antiperovskite Sc3AlC (space group Pm-3m) was studied in TM (remark: doubtful: the average over energy may be far from the value at the Fermi level itself, and can even change the other way), where its density of states within about 0.4 eV of the Fermi level equals 0.352 states/eV per atom.

Within LC-ωPBE, rhombohedral NaIrS2 (space group R-3m) is found to have a calculated band gap of 6.0 eV.

orthorhombic In5AlSb6 (space group Pmm2) was studied in HSE06, where its calculated smallest direct gap equals 0.559 eV.

Within HSE06, orthorhombic WTa2Ru5 (space group Fmm2) is found to have a density of states within about 0.2 eV of the Fermi level of 0.586 states/eV per atom.